DFT (r2SCAN) gives Ca4NiGa (#15) a Ni atomic magnetic moment μ(Ni) of 0.21 μB.
r2SCAN + SOC gives aluminum orthoarsenate (#82) a SOC-induced valence-band spin splitting of 0.00 meV and a spin-splitting energy ΔE (CB) of 0.00 meV.
DFT (r2SCAN) predicts that Y3MgAgAu2Al2 (#38) has an ε2^inter(0.5 eV) of 54, an ε2^inter(0.75 eV) of 30, an ε2^inter(1 eV) of 28, an ε2^inter(1.25 eV) of 32, an ε2^inter(1.5 eV) of 26 and an ε2^inter(2 eV) of 19.
r2SCAN+rVV10 shifted to the HSE06 gap predicts that KTbS2 (R-3m) has a static index of refraction (electronic only) of 2.16, a clamped-ion dielectric permittivity ε(∞) of 4.65, a 589 nm refractive index of 2.25, an optical birefringence (λ → ∞) of 0.104, an optical birefringence at 589 nm of 0.131 and an Abbe coefficient of 16.